Computed values

GGA-PBEsol gives monoclinic GaInAs2 (space group Cm) a crystallographic density D_x of 5.481 g cm⁻³, a mean nearest-neighbour distance of 2.496 Å, a lattice parameter a of 7.173 Å, a b lattice parameter of 12.43 Å, a lattice constant c of 6.815 Å and a cell angle beta (conventional cell) of 90.00 degrees.